Simulation summary

r²SCAN gives Ru2MnGe [Fm-3m] a maximum phonon frequency of 293 cm-1, a mean phonon frequency of 193 cm-1, an equivalent Debye temperature for the first phonon frequency moment of 371 K, a width of the widest forbidden frequency range between phonon bands of 25 cm-1, a ZPE of 36.0 meV per atom and an isochoric specific heat capacity (298 K) of 0.280 kJ/(kg K).
r2SCAN+U gives BaVO$_3$ [No. 1] a maximum phonon frequency of 727 cm-1, a highest longitudinal-optic mode frequency at the Brillouin zone centre of 722 cm-1, a mean phonon frequency of 318 cm-1, an equivalent Debye temperature for the first phonon frequency moment of 610 K, a width of the widest forbidden frequency range between phonon bands of 11 cm-1 and a ZPE of 59.2 meV per atom.
r2SCAN+rVV10 gives α-thorium(IV) chloride a maximum phonon frequency of 299 cm-1, a mean phonon frequency of 163 cm-1, an equivalent Debye temperature for the first phonon frequency moment of 313 K, a width of the widest forbidden frequency range between phonon bands of 8 cm-1, a ZPE of 30.4 meV per atom and an isochoric specific heat capacity (298 K) of 0.314 kJ/(kg K).
r2SCAN+rVV10 predicts that CsSnSe$_2$S [No. 2] has a maximum phonon frequency of 352 cm-1, a mean phonon frequency of 135 cm-1, an equivalent Debye temperature for the first phonon frequency moment of 258 K, a width of the widest forbidden frequency range between phonon bands of 47 cm-1, a ZPE of 25.0 meV per atom and an isochoric specific heat capacity (298 K) of 0.269 kJ/(kg K).
r2SCAN+U predicts that LaCoRuO$_6$ [No. 149] (remark: has imaginary modes; may be too low, without LO-TO splitting) has a maximum phonon frequency of 719 cm-1.
r²SCAN predicts that Tb$_4$FeGa$_6$Ge$_6$ [No. 229] has a maximum phonon frequency of 203 cm-1, a mean phonon frequency of 128 cm-1, an equivalent Debye temperature for the first phonon frequency moment of 245 K, a width of the widest forbidden frequency range between phonon bands of 0 cm-1, a ZPE of 23.8 meV per atom and an isochoric specific heat capacity (298 K) of 0.265 kJ/(kg K).
r2SCAN+U gives ZnFe$_2$F$_6$ [No. 136] a maximum phonon frequency of 525 cm-1, a highest longitudinal-optic mode frequency at the Brillouin zone centre of 524 cm-1, a mean phonon frequency of 258 cm-1, an equivalent Debye temperature for the first phonon frequency moment of 494 K, a width of the widest forbidden frequency range between phonon bands of 0 cm-1 and a ZPE of 47.9 meV per atom.
r²SCAN gives Cs$_5$Au$_3$H [No. 140] a maximum phonon frequency of 629 cm-1, a mean phonon frequency of 99 cm-1, an equivalent Debye temperature for the first phonon frequency moment of 190 K, a width of the widest forbidden frequency range between phonon bands of 441 cm-1, a ZPE of 18.4 meV per atom and an isochoric specific heat capacity (298 K) of 0.169 kJ/(kg K).